Calculations on monoclinic ordered In0.4Al0.2Ga0.4P0.8As0.2 (Cm) (-2.4% uniaxial strain along [100]) with DFT (PBEsol) yield a hole effective mass (harmonic mean over directions) of 0.314 mₑ, an E(ε) − E(0) of 4.922 meV per atom and an applied uniaxial stress (σ > 0 for tension) of -2.866 GPa.
Calculations on trigonal Pt4S3Se7V (P3m1) with r²SCAN+D3(BJ) yield a DOS within ~0.4 eV of EF of 0.238 states/eV per atom, a degree of spin polarisation around EF of 58.80 % and a largest local spin magnetic moment μ_spin of 1.590 μB.
With r2SCAN meta-GGA, we obtain for MnCoPt6Ni6 (Cm) a formation enthalpy of -0.08 eV per atom.
With PET-MAD-S 1.6 (machine-learned potential), we obtain for monoclinic STe2Y6 (C2/m) (remark: doubtful: the cell's symmetry or starting geometry may have kept it from a lower structure) a formation enthalpy of -1.11 eV per atom.
Calculations on hexagonal Al3Pt2 (P63/mmc) (at 3 GPa) with r²SCAN-L yield a DOS within ~0.2 eV of EF of 0.406 states/eV per atom.
Calculations on tetragonal AsInMgSn (P4mm) with RPA@r²SCAN (remark: doubtful: it includes the strain energy of another functional's geometry) yield a formation enthalpy of -0.09 eV per atom.
Calculations on rhombohedral ordered FrNiBr1.5Cl1.5 (R-3m) with r2SCAN meta-GGA yield a density of 5.549 g cm⁻³, a ⟨dNN⟩ of 2.773 Å, an a of 7.275 Å, a c-axis lattice parameter of 17.81 Å and an average of the 6 shortest interatomic distances from the Ni site of 2.573 Å.
Calculations on rhombohedral Te8TiV3 (R-3m) (spins up-up-down) with rVV10+SOC yield a net magnetization of 0.13 μ_B/atom.